Calculated properties

When a neutral Cr monovacancy in a sheet of PdCr₂Te₆ (36-atom cell) is calculated with HISS (remark: doubtful: the moment doesn't fit the electron count, so bands are partly filled on this k-mesh), the calculated electronic gap between occupied and empty levels is 0.000 eV, the total spin moment per cell is 19.01 μ_B and the largest local magnetic moment (spin contribution) is 3.457 μ_B.

When a neutral N-on-Al antisite defect (site 2 of 3) in Al₆N₅P in No. 157 (36-atom cell) is calculated with r2SCAN, the calculated electronic gap between occupied and empty levels is 1.231 eV.

We ran MS-B86bl on Au-site Pd in AuSrBa₄ in No. 11 (1 in 4) and found that its calculated electronic gap between occupied and empty levels is 0.000 eV.

We ran PBEsol on In substituting for Ga (site 2 of 6) in Ga6P5Sb in P3m1 (1 in 24) and found that its calculated electronic gap between occupied and empty levels is 0.000 eV.

We ran PBEsol on Ge substituting for Sb (site 2 of 2) in GaAlPSb in Pm (1 in 8) and found that its calculated electronic gap between occupied and empty levels is 0.000 eV.

We ran HSE06 on Te-site As (site 2 of 2) in W₂S₂SeTe in No. 156 (1 in 6) and found that its calculated electronic gap between occupied and empty levels is 0.000 eV.

When S-site F in MoWSSe₃ in No. 160 (1 in 4) is calculated with PBE0 (remark: doubtful: the step to a band edge, which was taken from another method's bands, may not hold here), the calculated electronic gap between occupied and empty levels is 0.000 eV.

We ran r2SCAN on Al-site Ga (next to 4 P) in Al₄NP₃ in No. 38 (1 in 24) and found that its calculated electronic gap between occupied and empty levels is 0.098 eV.

We ran PBEsol on Se substituting for S (next to 3 Hg and 1 Zn) in HgZn3S3Te in P3m1 (1 in 12) and found that its calculated electronic gap between occupied and empty levels is 0.000 eV.

When Cd-site Ir in stannite-type SnCdCu₂Te₄ (1 in 4) is calculated with HSE06 (remark: doubtful: the moment doesn't fit the electron count, so bands are partly filled on this k-mesh), the calculated electronic gap between occupied and empty levels is 0.000 eV, the total spin moment per cell is 0.750 μ_B and the largest local magnetic moment (spin contribution) is 0.390 μ_B.

When Ag-site Cd in chalcopyrite silver indium sulfide (1 in 8) is calculated with vdW-DF3-opt2, the calculated electronic gap between occupied and empty levels is 0.000 eV.

We ran PBEsol on a neutral Pb monovacancy in PbTe₂ in No. 205 (24-atom cell) and found that its calculated electronic gap between occupied and empty levels is 0.000 eV.